Computed values

Ba2Ge3O8 in #12; an optimally tuned hybrid (PBE-based); tuned short-range Hartree–Fock exchange fraction 26.1 %; spread of the Wannier function used for tuning 1.16 Å²
InGaN2 in I-42d; r2SCANh; ε∞ 6.29; wavenumber of the lowest optical phonon at the Γ point 145 cm-1; highest zone-centre vibrational frequency including the LO shift 689 cm-1
Mo2SeS3 in #156; Boltzmann equation in r2SCAN+rVV10; wave-like tunneling fraction of the lattice thermal conductivity at 300 K from the Boltzmann transport equation with r2SCAN 0.07 %; κL,max/κL,min at 300 K (r2SCAN, BTE) 45.45; κ_lat along the lowest-conductivity axis (T = 300 K, BTE, r²SCAN) 1.80 W/(m·K); r2SCAN BTE mode-averaged phonon linewidth normalized by frequency at 300 K 0.22 %; isotropically averaged lattice contribution to the thermal conductivity at 300 K (vdW-corrected r2SCAN) 55.3 W/(m·K)
(101)-oriented MgCoNi surface in #74; r2SCAN; γ_surf 1.83 J m⁻²
Sr7Sn(BO3)6 in R-3; r2SCAN; lattice thermal conductivity along the a axis at 300 K from the Boltzmann transport equation with r2SCAN 1.11 W/(m·K); b-axis lattice thermal conductivity at 300 K from the Boltzmann transport equation with r2SCAN 1.11 W/(m·K); lattice thermal conductivity along [001] at 300 K obtained by solving the BTE with r2SCAN force constants 1.29 W/(m·K); phonon mean free path at 50% cumulative lattice thermal conductivity at 300 K (BTE, r2SCAN) 8.9 nm; average LTC at 300 K excluding isotope scattering, from r2SCAN Boltzmann transport calculations 1.18 W/(m·K); r2SCAN BTE 4ph share of heat-carrying phonon scattering at T = 300 K 22.6 %
Mn4Al11 in #2; r2SCAN; site magnetic moment (max.) 2.62 Bohr magnetons; Js 0.12 T; absolute DOS spin polarization at EF 10 %
Li2Sr2Si5O13 in #2; Boltzmann equation in r2SCAN; wave-like tunneling fraction of the lattice thermal conductivity at 300 K from the Boltzmann transport equation with r2SCAN 40.00 %; r2SCAN BTE mode-averaged phonon linewidth normalized by frequency at 300 K 4.30 %; lattice thermal conductivity (κxx + κyy + κzz)/3 at 300 K in r2SCAN 1.74 W/(m·K)
LuNi2 Laves phase in #227; r2SCAN; shear modulus G 59 GPa; tensile modulus 157 GPa
TiNb4Mo3 in #47; r2SCAN with the coupling to phonons; γ (r2SCAN, with SOC correction if any) 29.21 mJ/(mol K²)
Ti2VMo2 in R-3m; r2SCAN; calculated E_gap 0.00 eV
Ti5C4N in R-3m; r2SCAN+rVV10; magnetic moment per atom 0.00 μB/atom
TaNi6In in P4/mmm; r2SCAN; shear modulus G 100 GPa; tensile modulus 258 GPa
AgInS2 in #33; AMSET without the carriers' screening of phonons (r2SCAN's bands fitted to HSE06's, with spin-orbit coupling); polar optical phonon (POP) fraction of intrinsic hole scattering at 600 K 89 %; AMSET p-type PF_best/PF_worst at 600 K and the optimal doping for the best axis 1.5; p-type PF_max (AMSET, best axis, 600 K) 9.3 μW/(cm K²); AMSET electrical conductivity at 600 K for a hole concentration of 10¹⁹ cm⁻³ 8 S/cm; μp from AMSET at 600 K and 10¹⁹ holes/cm³ 5 cm²/(V s)
Co5Al6 in #164; r2SCAN; crystallographic density Dx 5.62 g/cm³; E_compound − E_competing phases 65 meV/atom; E_coh per atom 4.55 eV atom⁻¹; electronic DOS g(EF) 0.45 per eV per atom
low-temperature argyrodite Cu8GeS6; HSEsol; ΔEf -0.34 eV atom⁻¹ [lab value: formation enthalpy = -425.9 kJ/mol (α, 298 K, EMF)]
Sr3MoO6 in #148; a calculation of effective masses (r2SCAN on HSE06's structure, without spin-orbit coupling); conduction-band density of states effective mass 3.72 mₑ; DOS effective mass md* for holes 14.92 mₑ; average hole effective mass 6.01 mₑ; minimum energy separation to the next conduction band for states near the CBM 0.09 eV; smallest principal value of the conduction-band effective mass tensor 1.76 mₑ; largest principal value of the conduction-band effective mass tensor 2.19 mₑ
Ba2Au3Si in Imm2; r2SCAN+rVV10; crystallographic density Dx 9.04 g/cm³; E_compound − E_competing phases 30 meV/atom; E_coh per atom 4.16 eV atom⁻¹; electronic DOS g(EF) 0.45 per eV per atom
Sc4TiS8 in #166; r2SCAN; ΔEf -1.91 eV atom⁻¹
Cr3B2 in #127; r2SCAN; magnetic moment per atom 0.00 μB/atom
KGd2AgS4 in #63; Boltzmann equation in r2SCAN (remark: without scattering by spins); lattice thermal conductivity anisotropy κ_max/κ_min at 300 K (r2SCAN) 1.72; lowest directional κL at 300 K (r2SCAN) 1.47 W/(m·K); average lattice thermal conductivity at 300 K from the Boltzmann transport equation with r2SCAN 1.84 W/(m·K)
YBi(PO4)2 in #119; HSE06; ΔEf -2.56 eV atom⁻¹
chalcopyrite CuGaTe2, temperature: 300, mass of: Ga, mass: 115.0; Boltzmann equation in r2SCAN+rVV10, with Ga's mass set to 115; directionally averaged κL at 300 K from the r2SCAN phonon BTE with one element's mass altered 11.81 W/(m·K); maximum directional κL at 300 K from the r2SCAN phonon Boltzmann transport equation with one element's mass modified 12.08 W/(m·K); lowest directional κL at 300 K (r2SCAN, phonon BTE, mass of one element altered) 11.67 W/(m·K); lattice thermal conductivity anisotropy κ_max/κ_min at 300 K with one element's mass changed (BTE, r2SCAN) 1.04; mean phonon thermal conductivity of the isotopically pure crystal at 300 K from the Boltzmann transport equation in r2SCAN, with the mass of one element altered 12.04 W/(m·K); r²SCAN BTE mode-averaged phonon linewidth normalized by frequency at 300 K with mass substitution on one element 1.10 %
SrNdAlO4 in #107; r2SCAN; V/N 12.3 Å3/atom
Lu2(CN2)3 in R-3c; HSE06; calculated minimum vertical gap between the valence and conduction bands 5.53 eV; calculated band gap with SOC 5.42 eV; crystallographic density Dx 4.60 g/cm³; E_compound − E_competing phases -133 meV/atom